Simulation summary

Q: What does r2SCAN+rVV10 give for Ga-doped polar orthorhombic Hf0.25Zr0.75O2 (Pca2₁) with Ga on 12.5% of cation sites and charge-compensating vacancies on 3.12% of O sites (relaxed lattice parameters and positions (zero stress), one Zr21Hf7Ga4O62 SQS, no configurational averaging) (remark: the polar phase is strongly distorted)?
A: The mean Born dynamical charge of Ga is 3.45 e, the mean Born dynamical charge of Zr is 5.28 e, the mean Born dynamical charge of Hf is 5.15 e and the mean Born dynamical charge of O is -2.59 e.

Q: What does r2SCAN+rVV10 give for wurtzite-type GaN with beryllium substituted on 12.5% and germanium on 12.5% of the cation sites (relaxed lattice parameters and positions (zero stress), one Ga36Be6Ge6N48 SQS, no configurational averaging)?
A: The (Z*_11 + Z*_22)/2 of Ga, mean, with axis 3 along c is 2.63 e, the average Born effective charge of Ga along the c axis is 2.76 e, the (Z*_11 + Z*_22)/2 of Ge, mean, with axis 3 along c is 3.09 e, the average Born effective charge of Ge along the c axis is 3.28 e, the (Z*_11 + Z*_22)/2 of Be, mean, with axis 3 along c is 1.85 e and the average Born effective charge of Be along the c axis is 1.93 e.